Within DFT (PBEsol), neutral Sr_In in InSr6Zn (space group C2/m) (vs. pure elements, 32 atoms/cell) is found to have a ΔEf of 1.9 eV.

Neutral Sc_Zn (next to 8 Sc, 3 Si and 3 Zn) in Sc4SiZn3 (space group R-3m) (vs. pure elements, 32 atoms/cell) was studied in PET-MAD-S 1.6 (machine-learned potential), where its ΔEf equals 1.2 eV.

Neutral B_i in P2Pt2SrY (space group P-3m1) (vs. pure elements, 24 atoms/cell) was studied in r2SCAN+SOC (remark: doubtful: it includes the strain energy of another functional's geometry), where its ΔEf equals 1.8 eV.

Neutral Ge_Sc in Ge3Sc (space group Cmcm) (32-site supercell, μ_Ge at the Ge-rich limit) was studied in HSE06 hybrid DFT (remark: doubtful: it includes the strain energy of another functional's geometry), where its ΔEf equals 2.6 eV.

Within vdW-DF2, neutral V_P in As2Ga2InP (space group Cm) (vs. pure elements, 36 atoms/cell) (remark: doubtful: it includes the strain energy of another functional's geometry) is found to have a ΔEf of 1.7 eV.

A neutral Pt vacancy in MnPt2Cu5 (space group Pbam) (32-atom cell, from the pure elements) was studied in r2SCAN meta-GGA, where its ΔEf equals 2.3 eV.

Neutral V_Ru in BaRuY3 (space group P63/mmc) (vs. pure elements, 30 atoms/cell) was studied in r2SCAN meta-GGA, where its ΔEf equals 1.8 eV.

Neutral V_Sn in Br6Pb2Sn (space group R-3m) (vs. pure elements, 36 atoms/cell) was studied in PET-OMat-S (machine-learned potential) (remark: doubtful: it includes the strain energy of another functional's geometry), where its ΔEf equals 1.8 eV.

Within revTPSS, neutral V_Si in PtRhSi (space group F-43m) (vs. pure elements, 48 atoms/cell) (remark: doubtful: it includes the strain energy of another functional's geometry) is found to have a ΔEf of 5.1 eV.

Neutral Li_i in CsH (space group P-6m2) (36-site supercell, μ_Cs at the Cs-rich limit) was studied in HSE06 hybrid DFT (remark: doubtful: it includes the strain energy of another functional's geometry), where its ΔEf equals 1.3 eV.

Neutral Te_i in Ca6LaTe8 (space group I4/mmm) (vs. pure elements, 30 atoms/cell) was studied in DFT (PBEsol) (remark: doubtful: a missing or small moment may come from starting with too little spin, or none), where its ΔEf equals 0.5 eV.

Within PET-OMat-S (machine-learned potential), a neutral Pd-on-Ag antisite (site 2 of 2) in PdAg3 (space group Pmmn) (32-atom cell, Pd-rich) is found to have a ΔEf of -0.1 eV.

Neutral V_Y (6-fold site) in GaN3Y4 (space group P63/mmc) (vs. pure elements, 48 atoms/cell) was studied in r2SCAN+D3(BJ), where its ΔEf equals 5.0 eV.

Within DFT (PBEsol), neutral Cd_As in As2CdSi (space group P-4m2) (vs. pure elements, 32 atoms/cell) is found to have a ΔEf of 1.0 eV.

Neutral Sn_Ge (site 2 of 2) in Ge2Si3Sn5 (space group Imm2) (vs. pure elements, 30 atoms/cell) was studied in DFT-LDA (remark: doubtful: it includes the strain energy of another functional's geometry), where its ΔEf equals -0.2 eV.

Within DFT-LDA, neutral V_B (site 1 of 2) in B4InSb5 (space group Cm) (vs. pure elements, 30 atoms/cell) (remark: doubtful) is found to have a ΔEf of -0.6 eV.

Within PET-OMAD-S (machine-learned potential), neutral V_P (site 3 of 3) in CuGe2P3 (space group Cc) (vs. pure elements, 36 atoms/cell) is found to have a ΔEf of 1.6 eV.

Within DFT (PBEsol), neutral V_Si in Os2Si2U (space group C2/m) (vs. pure elements, 30 atoms/cell) is found to have a ΔEf of 3.9 eV.

Within MACE-MPA-0 (machine-learned potential), neutral V_As in As2Au3CsRb2 (space group R-3m) (vs. pure elements, 32 atoms/cell) is found to have a ΔEf of 1.7 eV.

A neutral Bi-on-Na antisite (site 2 of 2) in Na4Ag2SbBi (space group Amm2) (32-atom cell, from the pure elements) was studied in DFT (PBEsol), where its ΔEf equals 1.2 eV.

Neutral V_N (site 2 of 3) in Al2InN3 (space group Cc) (vs. pure elements, 36 atoms/cell) was studied in DFT-LDA (remark: doubtful: it includes the strain energy of another functional's geometry), where its ΔEf equals 4.8 eV.

Within r2SCAN meta-GGA, a neutral Ge-on-Sn antisite (site 1 of 2) in Sn2Si6C7Ge (space group Cm) (32-atom cell, from the pure elements) is found to have a ΔEf of -1.1 eV.

Within DFT-LDA, neutral Te_Se in SeTe3Zn4 (space group P-43m) (vs. pure elements, 32 atoms/cell) (remark: doubtful: it includes the strain energy of another functional's geometry) is found to have a ΔEf of 0.3 eV.

Within MACE-MPA-0 (machine-learned potential), neutral V_Se (next to 3 Cr) in Cr3GaSe8Ti (space group R3m) (vs. pure elements, 26 atoms/cell) is found to have a ΔEf of 2.0 eV.